First-principles data

WC run on monoclinic Ba2AgAl2O6 in C2/m, monoclinic finished: density of states within about 0.4 eV of the Fermi level = 0.186 states/eV per atom
r2SCAN-L run on triclinic KB3S5 in P1, triclinic (remark: doubtful: it includes the strain energy of another functional's geometry) finished: formation energy = -0.75 eV per atom
DFT (PBEsol) run on monoclinic AgInTeSe in Pc, monoclinic, P1 atomic arrangement with 50% mixed pairs finished: formation energy = -0.28 eV per atom
EAM (force field) run on tetragonal ZrPt5Co2 in I4/mmm, tetragonal (remark: without LO-TO splitting) finished: highest zone-center phonon = 227 cm⁻¹
DFT (PBEsol) run on orthorhombic Cd3Hg2Se5 in Imm2, orthorhombic finished: volume = 28.6 Å³ per atom
rev-vdW-DF2 run on monoclinic HgCN2 (mercury(II) cyanamide) in P21/c, monoclinic, 4 GPa finished: hole mass (harmonic mean over directions) = 1.382 m_e
DFT-LDA run on hexagonal HfSSe in P63mc, hexagonal finished: electron effective mass = 0.45 electron masses
HSE06+BSE run on Sr2ScAuO6 in Fm-3m, at 6 GPa finished: binding energy of the lowest direct exciton = 0.895 eV
DFT (PBEsol) run on RuCo4NiGa2 in R-3m, on the lattice of RuCo4NiAl2 finished: density of states within about 0.2 eV of the Fermi level = 0.837 states/eV per atom, spin polarisation near the Fermi level = -44.35 %, largest spin moment on one atom = 1.303 μB
DFT (PBEsol) run on cubic Ag2HfSO6 in Fm-3m, cubic, 7.5 GPa finished: volume = 10.1 Å³ per atom
HSE03+SOC run on trigonal PtAgCu2Al6 in P3m1, trigonal finished: volume = 15.9 Å³ per atom
DFT-LDA run on UFeS3 in Cmcm, +1.6% uniaxial strain along [001] finished: density of states within about 0.2 eV of the Fermi level = 1.399 states/eV per atom, spin polarisation near the Fermi level = 85.84 %, largest spin moment on one atom = 1.572 μB, energy relative to the unstrained cell = 1.594 meV/atom, uniaxial stress, positive in tension = 1.925 GPa
DFT (PBEsol) run on rhombohedral BaLi4As2 in R-3m, rhombohedral finished: hole mass (harmonic mean over directions) = 0.361 m_e
DFT-LDA run on orthorhombic Cu2Au3Ge in Cmmm, orthorhombic finished: density of states within about 0.2 eV of the Fermi level = 0.278 states/eV per atom
DFT (PBEsol) run on trigonal EuLaPd2As2 in P-3m1, trigonal finished: formation energy = -1.18 eV per atom
MN15 run on tetragonal Ba2CuInO3S in P4/nmm, tetragonal, applied [110]–[001] shear of +1.5% finished: onset of strong absorption (10 per μm) = 5.134 eV, reflectance at 589 nm = 12.42 %, refractive index at 589 nm = 2.088, extinction coefficient at 589 nm = 0.000, refractive index at 193 nm = 2.294, extinction coefficient at 193 nm = 0.604
r2SCAN meta-GGA run on orthorhombic Al4CO4 (aluminum tetraoxycarbide) in Cmc21, orthorhombic, applied [010]–[100] shear of +6.75% finished: electron effective mass = 0.39 electron masses
TASK run on rhombohedral CsLaS2 in R-3m, rhombohedral, (11-20)-plane biaxial strain: +1.6% (remark: doubtful) finished: electron effective mass = 0.77 electron masses
r2SCAN+rVV10 run on tetragonal MgPd5Cu2 in I4/mmm, tetragonal finished: density of states within about 0.2 eV of the Fermi level = 0.838 states/eV per atom
DFT (PBEsol) run on orthorhombic Ag5Pd3Al in Imm2, orthorhombic, (010)-plane biaxial strain: -2.4% finished: density of states within about 0.2 eV of the Fermi level = 0.285 states/eV per atom, energy relative to the unstrained cell = 11.19 meV/atom, mean in-plane stress, positive in tension = -4.565 GPa
AM05 run on tetragonal NaCuBi2O2Se2 in P-4m2, tetragonal (remark: doubtful) finished: hole mass (harmonic mean over directions) = 0.962 m_e
LDA+U run on cubic CaNi3O4 in Pm-3n, cubic finished: calculated smallest direct gap = 1.873 eV
r2SCAN+rVV10 run on trigonal Sn2As2Se5 in P-3m1, trigonal, P-3m1 atomic arrangement with 0% mixed pairs finished: density of states within about 0.4 eV of the Fermi level = 0.385 states/eV per atom, energy relative to the P-3m1 order with 29% unlike pairs = 31.97 meV/atom
PBE0 run on CaPb2Te3 in I4/mmm finished: calculated smallest direct gap = 2.214 eV
r2SCAN meta-GGA run on hexagonal BaAu3Ni2 in P6/mmm, hexagonal finished: elastic constant C33 = 185.6 GPa, elastic constant C44 = 56.00 GPa, Poisson's ratio (Hill average) = 0.333, longitudinal speed of sound in a polycrystal = 3.630 km/s, transverse speed of sound in a polycrystal = 1.815 km/s, elastic Debye temperature = 226.8 K
DFT (PBEsol) run on rhombohedral Co5In2Ni in R3m, rhombohedral, in the unit cell of Co5Pd2Ni finished: mean distance to the nearest neighbour = 2.425 Å, mean distance from the In site to its 12 nearest neighbours = 2.619 Å
HSE06@PBE run on trigonal La2Y3LuO9 in P3m1, trigonal, uniaxially strained by -1.2% along [0001] finished: calculated smallest direct gap = 5.722 eV
r2SCAN meta-GGA run on cubic Cd3In in Pm-3m, cubic finished: volume = 22.7 Å³ per atom
PBEsol+DMFT run on tetragonal Lu3Co2Zn in P4/mmm, tetragonal, in the unit cell of Y3Co2Zn finished: largest lasting moment of a d shell in the paramagnet = 0.403 μB, largest instantaneous moment of a d shell = 1.493 μB, mass enhancement of the quasiparticles = 1.748
r2SCAN meta-GGA run on rhombohedral PbLaBiZrO6 in R3, rhombohedral finished: onset of strong absorption (10 per μm) = 3.780 eV, reflectance at 589 nm = 17.30 %, refractive index at 589 nm = 2.425, extinction coefficient at 589 nm = 0.000, refractive index at 193 nm = 2.295, extinction coefficient at 193 nm = 1.691
DFT (PBEsol) run on Rh4Co5Ni in P-6m2 finished: density of states within about 0.2 eV of the Fermi level = 1.275 states/eV per atom, spin polarisation near the Fermi level = -11.80 %, largest spin moment on one atom = 1.738 μB
DFT (PBEsol) run on orthorhombic Ta2W3Sn in Cmmm, orthorhombic finished: formation energy = 0.13 eV per atom